Simulation summary

CsMn2AsPo (space group P4/mmm) | r2SCAN+rVV10 | transport spin polarization for the optimal current direction 0.0 % | max. AM spin splitting 0.00 eV | average altermagnetic (AM) splitting of opposite-spin bands 0.000 eV | E(lowest non-altermagnetic order) − E(lowest altermagnetic order) -1.1 meV per magnetic atom